DFT results

Task: estimate the r²SCAN result for B2 ZrRu in Pm-3m, #221.
Answer: phonon-limited resistivity at 300 K 6 μΩ cm

When IrO2 (P42/mnm) is measured, the resistivity is 49 μΩ cm (rutile, 300 K).
Q: What does GGA-PBEsol give for IrO2 in P42/mnm?
A: The phonon-limited resistivity at 300 K is 8 μΩ cm.